Simulation summary

At the r²SCAN+rVV10 level, MnMg2I6 (P-31m) shows a lattice constant a of 7.174 Å, a lattice constant c of 6.864 Å, a density of 4.695 g/cm³, a mean distance to the nearest neighbour of 2.908 Å and a mean distance from I to its 3 nearest neighbours of 2.914 Å. According to DFT (r2SCAN), a Si-for-Ga substitution (site 3 of 3) in Al4Ga3N7 (Cm) (1 of 6 replaced) has a lattice constant a of 13.57 Å, a lattice constant b of 3.119 Å, a lattice constant c of 7.631 Å, a mean distance from the doped site to its 4 nearest neighbours of 1.782 Å and a change in volume per atom of -1.207 %. At the DFT (r2SCAN) level, Pd2PtMg (P4/mmm) shows a lattice constant a of 3.958 Å and a lattice constant c of 3.876 Å. At the DFT (r2SCAN) level, a Ge-for-Sn substitution in SnGa2MgN4 (I-42m) (1 of 4 replaced) shows a lattice constant a of 4.632 Å, a lattice constant c of 9.203 Å, a mean distance from the doped site to its 4 nearest neighbours of 1.888 Å and a change in volume per atom of -2.093 %. According to DFT (r2SCAN), an As-for-Ge substitution in Ga3PtMg3Ge2 (P-62m) (25% As doping) has a lattice constant a of 6.762 Å, a lattice constant c of 4.005 Å, a mean distance from the doped site to its 9 nearest neighbours of 2.820 Å and a change in volume per atom of 0.114 %. According to DFT (r2SCAN), a Ga-for-vanadium substitution in VFr2Br6 (Fm-3m) (1 of 4 replaced) has a lattice constant a of 10.93 Å, a mean distance from the doped site to its 6 nearest neighbours of 2.564 Å and a change in volume per atom of 0.941 %. According to DFT (r2SCAN), a Cu-for-Ni substitution (site 1 of 2) in Ni2Pd2TiHf2Sb4 (P1) (1 of 6 replaced) has a lattice constant a of 4.105 Å, a lattice constant b of 6.758 Å, a lattice constant c of 7.635 Å, a mean distance from the doped site to its 9 nearest neighbours of 2.702 Å and a change in volume per atom of 0.562 %. According to hybrid DFT (HSE06), InAl3As3Sb (P3m1) has a lattice constant a of 4.168 Å and a lattice constant c of 13.73 Å. At the DFT (r2SCAN) level, ordered CdS0.6Te0.4 (Cm) shows a lattice constant a of 14.40 Å, a lattice constant b of 4.360 Å and a lattice constant c of 10.65 Å. At the DFT (PBEsol) level, a thin film exposing the (001) face of IrLaGe2 (thickness t ≈ 9 Å) shows a lattice constant a of 4.345 Å, a lattice constant b of 17.15 Å, a mean distance to the nearest neighbour of 2.622 Å and a height between the outermost atoms of 6.743 Å. According to DFT (PBEsol), a (110) film of Sc2Au3Ag (about 12 Å thick) has a lattice constant a of 4.964 Å, a lattice constant b of 8.703 Å, a mean distance to the nearest neighbour of 2.817 Å and a height between the outermost atoms of 9.996 Å. At the hybrid DFT (HSE06) level, S substituting for O in Rb2OsO2F4 (C2/m) (1 in 8) shows a lattice constant a of 10.31 Å, a lattice constant b of 6.245 Å, a lattice constant c of 4.999 Å, a mean distance from the doped site to its nearest neighbour of 2.138 Å and a change in volume per atom of 3.648 %. According to DFT (r2SCAN), Ni2B (Fm-3m) has a lattice constant a of 4.816 Å, a density of 7.622 g/cm³, a mean distance to the nearest neighbour of 2.085 Å and a shortest distance between two atoms of 2.085 Å. In experiments on Ni2B (I4/mcm), the density is 7.9 g/cm³ (298 K). At the DFT (r2SCAN) level, a Pb-for-Ti substitution in rhombohedral TiBaO3 (1 of 7 replaced) shows a lattice constant a of 5.730 Å, a lattice constant c of 7.040 Å, a mean distance from the doped site to its 3 nearest neighbours of 2.136 Å and a change in volume per atom of 2.707 %. At the DFT (r2SCAN) level, Zn4CdS2Se3 (Imm2) shows a lattice constant a of 3.973 Å, a lattice constant b of 3.990 Å and a lattice constant c of 28.43 Å. According to DFT (r2SCAN), a P-for-Mg substitution in rock-salt MgSe (1 of 16 replaced) has a lattice constant a of 5.488 Å, a mean distance from the doped site to its 6 nearest neighbours of 2.774 Å and a change in volume per atom of 1.360 %. According to DFT (r2SCAN), Sn8CuY4 (Pmm2) has a lattice constant a of 4.327 Å, a lattice constant b of 4.398 Å and a lattice constant c of 17.29 Å. At the DFT (r2SCAN) level, a Ti-for-Y substitution in AlB2-type YB2 (1 of 8 replaced) shows a lattice constant a of 3.268 Å, a lattice constant c of 3.794 Å, a mean distance from the doped site to its 12 nearest neighbours of 2.602 Å and a change in volume per atom of -3.731 %. At the DFT (r2SCAN) level, Nb3Rh (Fm-3m) shows a lattice constant a of 6.442 Å, a density of 9.481 g/cm³, a mean distance to the nearest neighbour of 2.790 Å and a shortest distance between two atoms of 2.790 Å. At the DFT (r2SCAN) level, an Ag-for-Au substitution in Cu2Au (I4/mmm) (20% Ag doping) shows a lattice constant a of 3.040 Å, a lattice constant c of 8.755 Å, a mean distance from the doped site to its 14 nearest neighbours of 2.791 Å and a change in volume per atom of -0.359 %. According to DFT (r2SCAN), Nb2LuLaO8 (P2) has a lattice constant a of 5.168 Å, a lattice constant b of 5.556 Å and a lattice constant c of 5.379 Å. At the DFT (r2SCAN) level, a Rh-for-Al substitution in AlTi3 (P63/mmc) (1 of 6 replaced) shows a lattice constant a of 5.716 Å, a lattice constant c of 4.648 Å, a mean distance from the doped site to its 12 nearest neighbours of 2.844 Å and a change in volume per atom of -0.746 %. According to DFT (PBEsol), NiFe2 (Cmcm) has a lattice constant a of 3.536 Å, a lattice constant b of 10.88 Å, a lattice constant c of 3.398 Å, a density of 8.657 g/cm³, a mean distance to the nearest neighbour of 2.445 Å and a shortest distance between two atoms of 2.430 Å. According to hybrid DFT (HSE06), Al4GaAs2Sb3 (I-4m2) has a lattice constant a of 4.229 Å, a lattice constant c of 29.84 Å, a density of 4.311 g/cm³, a mean distance to the nearest neighbour of 2.575 Å and a shortest distance between two atoms of 2.508 Å. At the hybrid DFT (HSE06) level, a Se-for-S substitution in Hg3STe2 (C2) (25% Se doping) shows a lattice constant a of 7.869 Å, a lattice constant b of 4.828 Å, a lattice constant c of 10.18 Å, a mean distance from the doped site to its 2 nearest neighbours of 2.492 Å and a change in volume per atom of 0.495 %. According to r²SCAN+rVV10, Zr substituting for Nb in 1T-NbSe2 (P-3m1) (25% Zr) has a lattice constant a of 3.561 Å, a lattice constant c of 6.229 Å, a mean distance from the doped site to its 6 nearest neighbours of 2.663 Å and a change in volume per atom of 3.509 %. According to DFT (r2SCAN), Si2CGe (Pm) has a lattice constant a of 5.724 Å, a lattice constant b of 3.442 Å and a lattice constant c of 12.24 Å. According to DFT (r2SCAN), a Ni-for-vanadium substitution in VMgO3 (Cmcm) (16.7% Ni doping) has a lattice constant a of 5.250 Å, a lattice constant b of 10.09 Å, a lattice constant c of 5.228 Å, a mean distance from the doped site to its nearest neighbour of 1.739 Å and a change in volume per atom of -0.098 %. According to DFT (r2SCAN), Sn substituting for Ga (next to 8 Ga and 4 Mg) in MgGa6Al (P4/mmm) (16.7% Sn) has a lattice constant a of 4.336 Å, a lattice constant c of 8.051 Å, a mean distance from the doped site to its 12 nearest neighbours of 3.072 Å and a change in volume per atom of 8.028 %. According to DFT (r2SCAN), Ti2TaRuAl4 (Pmm2) has a lattice constant a of 3.876 Å, a lattice constant b of 3.965 Å and a lattice constant c of 8.112 Å. According to DFT (r2SCAN), GeSi3C (R-3m) has a lattice constant a of 3.623 Å and a lattice constant c of 45.24 Å. At the hybrid DFT (HSE06) level, Se substituting for I in Sr2ZnO2I2 (C2/m) (1 in 12) shows a lattice constant a of 11.65 Å, a lattice constant b of 4.182 Å, a lattice constant c of 8.574 Å and a change in volume per atom of -0.146 %.